Simulation summary

gaseous Pt(CO)3(py), name: tricarbonyl(pyridine)platinum
functional: ωB97M-V//ωB97X-D3(BJ)
contribution of platinum 5d atomic orbitals to the molecular orbital that loses an electron on vertical ionization: 56 %
contribution of nitrogen 2p atomic orbitals to the molecular orbital that loses an electron on vertical ionization: 16 %
contribution of carbon 2p atomic orbitals to the molecular orbital that loses an electron on vertical ionization: 9 %
contribution of oxygen 2p atomic orbitals to the molecular orbital that loses an electron on vertical ionization: 5 %
contribution of platinum 6s atomic orbitals to the molecular orbital that loses an electron on vertical ionization: 4 %
r<sub>rms</sub> of the orbital vacated on vertical ionisation: 1.8 Å